Computed values

Calculations on gaseous BHF⁻ (singlet, anion of: fluorohydridoboron) with ωB97X-D3(BJ) yield a ZPE of 0.251 eV.

Calculations on δ-Pd2Al3 (relaxed using the r2SCAN functional) with r²SCAN yield a ballistic conductance per unit area across the (0001) plane of 0.433 ×10¹⁵ S/m², a ballistic conductance per unit area across the (10-10) plane of 0.551 ×10¹⁵ S/m², a ballistic conductance per unit area across the (11-20) plane of 0.543 ×10¹⁵ S/m² and a ballistic conductance per unit area across the (10-11) plane of 0.523 ×10¹⁵ S/m².

Calculations on the reaction Ir(C2H4)2(Cp)* → Ir(C2H4)(Cp)* + C2H4* on Ir(211) with harmonic transition-state theory on optB88-vdW//rev-vdW-DF2 (remark: the same calculation in rev-vdW-DF2 missed its lab check on barriers; it probably has a faster way to split) yield a log₁₀ of the forward rate constant kf (s⁻¹) at 200 °C of 9.6, a log₁₀ of the forward rate constant kf (s⁻¹) at 300 °C of 10.4, a log₁₀ of the forward rate constant kf (s⁻¹) at 400 °C of 11.0, a log10 of the backward rate constant in site⁻¹ s⁻¹ at 300 °C and unit coverages of -6.1 and a base-10 logarithm of the reactive sticking coefficient at 300 °C of 0.0.

With optB88-vdW//rev-vdW-DF2, we obtain for the dissociation of adsorbed SiF2 into adsorbed SiF and adsorbed F on the Si-terminated (021) surface of C49-TiSi2 (indexed with a < c < b) (remark: not checked against measurements) a reaction energy E_rxn, non-interacting separate adsorbates of -0.02 eV.

With r2SCAN on HSE06 geometries, we obtain for Cr on Hf's site in monoclinic HfO2 (P21/c) (charge -1, spin 3/2, about C1 symmetry, nucleus: O with 1 Cr at 2.04 Å and 2 Hf at 2.05 to 2.12 Å, 2.04 Å from the atom with the most spin) (remark: in a test radical the isotropic part was over 25% off the all-electron value) an isotropic hyperfine parameter a for ¹⁷O of 1.71 MHz and an anisotropic ¹⁷O hyperfine coupling constant b (A∥ = a + 2b) of 1.17 MHz.

With PBEsol, we obtain for ε-dititanium nitride (remark: not checked against measurements) a ballistic conductance per unit area across the (001) plane of 0.822 ×10¹⁵ S/m², a ballistic conductance per unit area across the (100) plane of 0.454 ×10¹⁵ S/m², a ballistic conductance per unit area across the (110) plane of 0.450 ×10¹⁵ S/m², a ballistic conductance per unit area across the (101) plane of 0.746 ×10¹⁵ S/m², a ballistic conductance per unit area across the (111) plane of 0.699 ×10¹⁵ S/m² and an average Sharvin conductance per unit area over all plane orientations of 0.597 ×10¹⁵ S/m².

Calculations on polar orthorhombic (Pca21) Hf0.5Zr0.5O2 with S on 3.12% of the anion sites (fully relaxed, one Hf16Zr16O62S2 SQS, uniform switching through the tetragonal P4_2/nmc structure) with r2SCAN+rVV10 (remark: the tetragonal structure is distorted) yield a volume per cation site (TS) of 34.89 Å3 and a calculated energy band gap (at the transition state) of 3.19 eV.

With HSE06 + transition-state theory with r2SCAN prefactors, we obtain for oxygen vacancy in amorphous indium–gallium–zinc oxide (In:Ga:Zn atomic ratio 3:1:2) (mean across samples) (remark: a learned potential made the glass; not checked against measurements) a log D (base 10, D in cm²/s) for the +2 charge state at 100 °C of -20.6, a log D (base 10, D in cm²/s) for the +2 charge state at 200 °C of -16.5, a log D (base 10, D in cm²/s) for the +2 charge state at 300 °C of -13.9 and a log D (base 10, D in cm²/s) for the +2 charge state at 400 °C of -12.0.

Calculations on boron-doped wurtzite Al0.67Sc0.33N (2.08% of cation sites) (cell relaxed to zero stress, single Al31Sc16BN48 SQS, lowest-energy polarization inversion path found with no imposed uniformity, 48 f.u.) with LDA (remark: not checked against measurements) yield a transition-state energy for polarization switching, relative to the initial polar state of 52.4 meV per formula unit.

With transition-state theory on HSE06-D3(BJ)//r2SCAN+rVV10, we obtain for the reaction O-H* + MoCl5 → O-MoCl4* + HCl at a full inhibitor layer of acetylacetone (enol) (bound by Hacac + OH* → C5H7O2* + H2O; 3.0 per nm²) on monoclinic ZrO2(-111), hydroxylated (4.5 bridging OH per nm²) (at a gas pressure of 10 Pa, in a 1.33 nm² simulation cell) (remark: not checked against measurements; an unconfirmed saddle; the adsorbed precursor is ionized, so this holds only at about one per cell; with estimated vibrations) an Arrhenius activation energy referenced to the adsorbed state at 400 °C of 1.71 eV and a decadic logarithm of the rate coefficient in s⁻¹ for reaction out of the adsorbed state at 400 °C of -0.4.

Calculations on polar o-ZrO2 with 6.25% of the cations replaced by Ce (epitaxially strained to the (001) plane of the polar phase at +1% biaxial strain, in its own lowest-energy orientation, single Zr30Ce2O64 SQS) with r²SCAN (remark: not checked against measurements) yield a relative energy (polar Pca2_1 film = 0) of -4.4 meV per formula unit.

With RPBE + defect scattering theory, we obtain for Co_Al in scandium trialuminide (Al3Sc) (Pm-3m) (remark: not checked against measurements; may not be converged with the cell's size; it's magnetic in only some functionals) a dilute-limit defect resistivity per at.% of 19.4 μΩ cm per at.%.

With ωB97X-D3(BJ), we obtain for the product complex of the gas-phase ligand exchange Pt(MeCp)(CH3)3 + BH3 → PtH(MeCp)(CH3)2 + BH2CH3 (total electron spin 0) a S − S(separated reactants) at 298 K and 1 bar of -150.2 J/(mol K), a bond length d_Pt–B of the additional bond between the two reacting species of 2.74 Å, a MBO(Pt–B) for the additional bond between reactants 1 and 2 of 0.17 and a total Hirshfeld charge of the reactant 1 fragment of 0.20 e.

With RPBE//rev-vdW-DF2, we obtain for the reaction PF* → F* + P* on Rh(111) a barrier height from the adsorbed reactant to the transition state of 1.08 eV.

Calculations on O_i–Si_Ga in indium gallium zinc oxide (InGaZnO4) (P2/m) (no cation disorder, lowest-energy defect geometry at each charge) with HSEsol (remark: not checked against measurements) yield a minimum principal component of the elastic dipole tensor, charge state -1, Fermi level at the valence band maximum (positive for expansion) of -3.9 eV, a middle eigenvalue of the elastic dipole tensor, charge state -1, EF at the valence band maximum (positive for lattice expansion) of 5.3 eV and a most positive principal value of the elastic dipole tensor for charge state -1, Fermi level pinned at the VBM (positive for an expansive defect) of 10.4 eV.

Calculations on rock salt AlN with compensating vacancies on 4.17% of the cation sites and compensating vacancies on 4.17% of the N sites (variable-cell relaxation to zero stress, Al46N46 supercell) with r2SCAN+rVV10 yield a cell length a of 4.047 Å.

Calculations on AlH(acac) adsorbed on Co(0001) (acac: acetylacetonate) with RPBE//rev-vdW-DF2 (remark: the same calculation in rev-vdW-DF2 missed its lab check) yield a formation energy taking Al(s), CH4(g), H2O(g) and H2(g) as the reference states of 3.95 eV.

Calculations on one Hf atom on a defect-free, freestanding hexagonal SiO2 bilayer with r2SCAN+rVV10 (remark: this method missed its lab check) yield an ETS (through-sheet penetration, free atom = 0) of 0.60 eV and an ETS for penetration vs. bulk Hf of 7.29 eV.

Calculations on gaseous Rh(Me-amd)(C2H4) (name: (N,N'-dimethylacetamidinato)(ethylene)rhodium) with ωB97X-D3(BJ) yield a ZPE of 5.066 eV.

With rev-vdW-DF2, we obtain for an adlayer of atomic N on Ru/Si-terminated CsCl-type RuSi(110) (0.97 nm² cell) (remark: not checked against measurements; the surface itself rearranges; lies above a mixture of thinner and denser layers in rev-vdW-DF2) a mean energy of formation per adsorbate from N2(g) at 10.3 per nm² of 0.03 eV and a mean energy of formation per adsorbate from N2(g) at 13.4 per nm² of 0.12 eV.

With r2SCAN-D4/SMD//B3LYP-D4, we obtain for the aqueous cleavage of the Sn-O bond of Sn(OH)3-OIn(OH)2(H2O) (a cluster model of an oxide of In, Ga, Zn or Sn, such as IGZO or ITO) by acid hydrolysis with H3O⁺ (3 further explicit waters, etchant at 1 mol/L) (remark: this method missed its lab check; includes the metal's uptake of water; the metal may hold too few waters; forms with a further bridge, which can be much lower, were left out) a relative Gibbs energy of the pre-reactive complex (25 °C, separated reactants as zero) of -118.1 kJ/mol and a product-complex free energy at 25 °C, referenced to the free reactants of -84.3 kJ/mol.

Calculations on the gas-phase dissociation Mo(OEt) → Mo + OEt with r2SCAN-D4//ωB97X-D3(BJ) (remark: not checked against measurements; a structure keeps a stray imaginary mode) yield a bond dissociation energy D_0 of 2.90 eV.

Calculations on W-site Cr impurity at the edge dislocation (b = 1/2⟨111⟩) in wolfram (W) (Im-3m) (Burgers vector b = 1/2⟨111⟩, ξ = ⟨112⟩, glide on (110), linear defect density of 1 per 7.7 Å) with r2SCAN on PBEsol geometries (remark: this method missed its lab check) yield a dislocation binding energy Eb (Eb > 0 means attraction) of 0.94 eV.

Calculations on Ru(dmpd)2 adsorbed on Ru(0001) precovered with 7.5 O per nm² (1.59 nm² cell, dmpd: 2,4-dimethylpentadienyl) with rev-vdW-DF2 yield a smallest bond length between C of the adsorbate and Ru of the surface of 2.19 Å, a r_max(Ru–C), adsorbate-internal bonds of 2.44 Å, a longest C-C bond length in the adsorbate of 1.51 Å, a Ru-H bond length of the adsorbed species of 1.93 Å and a C-H bond length of the adsorbed species of 1.16 Å.

Calculations on a slab model of the orthorhombic Pca21 Hf0.5Zr0.5O2 (101) surface (free-standing, 12 cation layers) (polarization along c, alternating Hf and Zr planes, 1 F⁻ adsorbed on the positive surface and as many O replaced by F on the negative surface per 37 Å² cell) with r2SCAN+rVV10 (remark: the same calculation in HSE06 missed its lab check; the k-mesh can miss a band edge) yield a bulk-referenced ionization potential of the positively polarized surface of 7.01 eV and an E_vac − E_VBM(bulk) at the negative polar surface of 7.31 eV.

Calculations on (cyclopentadienyl)tris(dimethylamido)hafnium adsorbed on a full inhibitor layer of acetylacetone (enol) (bound by Hacac + NH2* → C5H7O2* + NH3; 3.4 per nm²) on amorphous Si3N4 with 4.3×10¹⁴ cm⁻² NH2 and 4.3×10¹⁴ cm⁻² NH (1.16 nm² periodic slab model) with optB88-vdW//r2SCAN+rVV10 (remark: not checked against measurements; one patch of a glass that a learned potential made; the slab has a lower form) yield an adsorption energy for molecular (undissociated) adsorption, negative if favourable of -0.87 eV.

With transition-state theory on r2SCAN+rVV10, we obtain for the reaction Ru(chd)(CO)3 → Ru(chd)(CO)2* + CO (Ru(chd)(CO)3 = tricarbonyl(1,3-cyclohexadiene)ruthenium) at a full inhibitor layer of acetic acid (bound by AcOH + OH* → C2H3O2* + H2O; 3.4 per nm²), less one molecule per cell, on amorphous SiO2 surface bearing 4.1 OH groups per nm² (at a gas pressure of 10 Pa, in a 1.45 nm² simulation cell) (remark: not checked against measurements; one patch of a glass that a learned potential made; the slab has a lower form; with estimated vibrations) a log10 k in s⁻¹ for the product desorption step at 250 °C of 12.2 and a log10 of the reaction probability at 250 °C of -13.8.

Calculations on one F atom replacing one O atom in amorphous In-Ga-Zn oxide (In:Ga:Zn atomic ratio 3:1:1) (O site with d(O–Zn) = 1.92 Å and d(O–In) = 2.06, 2.08 Å in the defect-free cell, εF at CBM, μ = ½E(F2) and ½E(O2)) with r²SCAN (remark: a learned potential made the glass; not checked against measurements; one site in one model) yield a formation energy in charge state +1 of -1.49 eV.

With rev-vdW-DF2 on r2SCAN+rVV10 geometries, we obtain for one Xe atom in porous OSG (SiCOH) network of composition Si27C18O45H54 with three Si atoms for every two methyl groups (at one supercell's bottleneck, with a closest Xe–H contact of 2.84 Å and its centre 2.54 Å from the nearest atom of the empty host) (remark: not checked against measurements; the glass is a bond-switching model) an ETS − E_gas for permeation (TS: highest point of the easiest path through the glass, gas: free-gas reference state) of -0.03 eV and a diffusion activation energy ED (maximum along the most favourable pathway through the glass, measured from the most stable site) of 0.27 eV.

With PBE0-D3(BJ) on r2SCAN+rVV10 geometries, we obtain for the reaction Al-O + HF → Al-F + H-O of one molecule with one Al-O bond in amorphous-phase Al2O3 (attack on the Al of an AlO5 unit at one 1.85 Å bond chosen for a low saddle point, leaving O shared by 3 Al at 92° and 145° to that bond) (remark: a learned potential made the glass; the attacked bond doesn't fully break) a calculated Γ-point band gap of the cell at the transition state of 6.44 eV and a calculated zone-center band gap of the reacted supercell of 6.39 eV.

With r2SCAN+rVV10, we obtain for magnesium-doped HfO2, monoclinic P21/c polymorph, 3.12% cation-site substitution, 1.56% of O sites vacant as compensation (0 GPa, Hf31MgO63 quasirandom supercell, single configuration) (remark: not checked against measurements) a total energy relative to the ferroelectric orthorhombic phase (Pca21) of -45.4 meV per formula unit.

With r2SCAN+rVV10, we obtain for the reaction Ge2H6(g) + Cl* → GeH3* + GeH3Cl(g) (exchange with a surface group; the two bonds swap partners) at a surface Ge atom next to Si on Cl/Si(001)-(2×1) (2.36 nm² simulation cell) (remark: not checked against measurements; a lower path may exist) a ΔE‡ (from the adsorbed state) of 2.12 eV, a saddle-point energy relative to the separated reactants of 1.90 eV and a reverse barrier from the adsorbed products of 2.10 eV.